Calculated properties

We ran rev-vdW-DF2//r2SCAN+rVV10 on the reaction PH3(g) → PH2* + H* (dissociative adsorption; PH2 goes to the Ga atom and H to the N atom) at two top atoms that face each other across a trough (bare Ga and bare N) on adsorbate-free GaN(10-10) (surface cell area 1.32 nm²) (remark: r2SCAN+rVV10 missed its lab check on barriers) and found that its Ea (relative to the adsorbed state) is 0.25 eV, its TS energy vs. separated reactants is -0.67 eV and its reverse reaction barrier is 1.04 eV. When a vanadium substitutional on magnesium in ordered Mg0.75Cd0.25Te (space group No. 215) (ordered phase of the alloy) is calculated with r2SCAN+rVV10, the Q_Bader(V), q = +1 is 1.26 e and the Q_Bader(V), q = 0 is 1.12 e. When the (Mg_C–Si_C) defect complex in cubic diamond (C) (charge +1, spin 1/2, about Cs symmetry, nucleus: C with 4 C at 1.52 to 1.55 Å, 2.34 Å from the atom with the most spin, mean of 2 alike) is calculated with DD-PBE0 on HSE06 geometries (remark: probably depends on the cell's size), the isotropic HFCC for ¹³C is 11.4 MHz, the dipolar ¹³C hyperfine coupling constant T (A∥ = a_iso + 2T) is 4.65 MHz and the atomic spin population (Voronoi partitioning) is 0.031 electrons. We ran hybrid DFT (HSE06) on H interstitial near the interface of SiO2 on both c-plane faces of 4H-SiC (model no. 3) (Si-face (0001) 4H-SiC/a-SiO2 interface 1, 1.4 Å on the SiO2 side, bonded to 1 C in the +1 state and to 1 C in the -1 state) (remark: one site in one model; its rebonding leaves an atom further out short of a bond) and found that its total spin magnetisation in charge state +1 is 0.00 Bohr magnetons, its minimum bond length at the H atom (H–C bond), charge state +1 is 1.081 Å and its IAO-based partial atomic charge on H at total charge +1 is 0.21 e.